We ran r²SCAN+rVV10 on BaPtTe [P-6m2] and found that its reflectance at a wavelength of 450 nm is 41 %, its reflectance at a wavelength of 550 nm is 45 %, its reflectance at a wavelength of 633 nm is 38 % and its reflectance at a wavelength of 650 nm is 37 %.
When Au2AgY3 [P4/mmm] is calculated with DFT-r2SCAN, the reflectance at a wavelength of 450 nm is 28 %, the reflectance at a wavelength of 550 nm is 38 %, the reflectance at a wavelength of 633 nm is 53 % and the reflectance at a wavelength of 650 nm is 57 %.
When CuGa2Al [P21/m] is calculated with DFT-r2SCAN, the reflectance at a wavelength of 450 nm is 77 %, the reflectance at a wavelength of 550 nm is 75 %, the reflectance at a wavelength of 633 nm is 74 % and the reflectance at a wavelength of 650 nm is 73 %.
We ran DFT-r2SCAN on Th2Cu [I4/mcm] and found that its reflectance at a wavelength of 450 nm is 76 %, its reflectance at a wavelength of 550 nm is 77 %, its reflectance at a wavelength of 633 nm is 76 % and its reflectance at a wavelength of 650 nm is 76 %.
When Al5Rh4Ru [P4/mmm] is calculated with DFT-r2SCAN, the reflectance at a wavelength of 450 nm is 43 %, the reflectance at a wavelength of 550 nm is 45 %, the reflectance at a wavelength of 633 nm is 50 % and the reflectance at a wavelength of 650 nm is 51 %.
We ran DFT-r2SCAN on Zr2MoB6 [P6/mmm] and found that its reflectance at a wavelength of 450 nm is 44 %, its reflectance at a wavelength of 550 nm is 48 %, its reflectance at a wavelength of 633 nm is 50 % and its reflectance at a wavelength of 650 nm is 52 %.
We ran r²SCAN+rVV10 on GaY4Te2Se [P2/m] and found that its reflectance at a wavelength of 450 nm is 28 %, its reflectance at a wavelength of 550 nm is 30 %, its reflectance at a wavelength of 633 nm is 34 % and its reflectance at a wavelength of 650 nm is 35 %.
When BiAg8Se6 [R-3] is calculated with DFT-r2SCAN, the reflectance at a wavelength of 450 nm is 42 %, the reflectance at a wavelength of 550 nm is 39 %, the reflectance at a wavelength of 633 nm is 38 % and the reflectance at a wavelength of 650 nm is 37 %.